{"compound": "BaCu2Zn9", "space_group": "I4_1/amd", "method": "r2SCAN", "ε″ (interband, 0.5 eV)": 101, "ε″ (interband, 0.75 eV)": 60, "ε″ (interband, 1 eV)": 41, "ε″ (interband, 1.25 eV)": 38, "ε″ (interband, 1.5 eV)": 41, "ε″ (interband, 2 eV)": 34}
{"compound": "Y2RhAl3", "space_group": "P6_3/mmc", "method": "r2SCAN", "absolute value of the nuclear quadrupole coupling constant of aluminum [MHz]": 6.05, "highest zero-field quadrupole resonance frequency of the Al nuclei [MHz]": 1.78}